DFT results

We ran DFT-PBEsol on HfTaSi2 in R-3m, #166 (uniaxially strained by -2% along [11-20]) and found that its average transverse strain is 0.802 %.
We ran SevenNet-0 (machine-learned potential) on W3Co2Ni in P-3m1, #164 and found that its c11 is 334.1 GPa, its c12 is 246.3 GPa, its c13 is 198.9 GPa, its c33 is 406.1 GPa and its c44 is -33.50 GPa.
We ran DFT-r2SCAN on MgCdHg2Te4 in Pmm2, #25 (uniaxially strained by -1.5% along [001]) and found that its longest Hg–neighbour distance in the first coordination sphere is 2.852 Å and its average transverse strain is 0.600 %.
When HfWO5 in I4mm is calculated with DFT (LDA) (remark: doubtful), the orientationally averaged effective hole mass (harmonic average) is 1.532 m0.
We ran rev-vdW-DF2 on AuTlI4 in P21/c (+0.5% biaxial strain in the (001) plane) (remark: doubtful: the gap is so narrow that the bands may be crossed or inverted) and found that its computed smallest direct gap is 0.153 eV.
When MnCo2Ge (Fm-3m) is measured, a = 5.74 Å (L2_1 Heusler). We ran DFT-PBE on MnCo2Ge in Fm-3m and found that its lattice parameter along the a axis is 5.732 Å, its mass per unit volume is 8.655 g/cm3 and its average distance from each atom to its closest neighbor is 2.482 Å.
When Ti3W4 in Fmmm, #69 (uniaxially strained by +1.6% along [001]) is calculated with DFT-PBE, the volume is 16 A^3/atom.
When LuAl3C3 in P6_3/mmc, #194 is calculated with PET-MAD-S 1.6 (machine-learned potential), the formation enthalpy is -0.5 eV/atom.
When FeCo3S8 in R-3, #148 (+2% biaxial strain parallel to (0001)) is calculated with LAK, the near-Fermi-level density of states (DOS, window half-width ≈ 0.4 eV) is 0.369 states/eV per atom, the DOS spin polarization near EF is 68.99 % and the largest atomic spin magnetic moment is 1.831 μB.
When NiPd in P-6m2, #187 is calculated with DFT-PBEsol, the mass per unit volume is 10.75 g/cm3, the average distance from each atom to its closest neighbor is 2.591 Å, the lattice parameter along the a axis is 2.655 Å, the c-axis length is 4.177 Å and the mean distance d_avg of the 12 nearest atoms from the Pd site is 2.623 Å.
We ran CHGNet 0.3.0 (machine-learned potential) on Cu3TeS3Cl in R3m (-2.4% biaxial strain in the (10-10) plane, other dimensions held) and found that its energy difference ΔE with respect to the unstrained lattice is 6.867 meV per atom and its average in-plane stress (σxx + σyy)/2 (tensile > 0) is -2.260 GPa.
We ran DFT-PBE on CuSnAl4O8 in C2/m and found that its near-Fermi-level density of states (DOS, window half-width ≈ 0.4 eV) is 0.182 states/eV per atom.
When Y2ScInN4 in I4/mmm, #139 (-1% biaxial strain parallel to (110)) is calculated with PET-OMAD-S+D3(BJ) (machine-learned potential) (remark: without LO-TO splitting), the maximum zone-center phonon frequency (no LO-TO splitting) is 571 cm^-1.
When a sheet of SnMgO2 (+3% uniaxial strain along a shortest lattice vector) is calculated with PBE+D3, the energy difference ΔE with respect to the unstrained lattice is 3.099 meV per atom and the σ2D (uniaxial, tensile positive) is 0.859 N/m.
We ran DFT (LDA) on TiSiC2 in P3m1, #156 and found that its computed band gap is 1.1 eV.
When WSbBr in P-6m2, #187 is calculated with rev-vdW-DF2, the volume is 22 A^3/atom.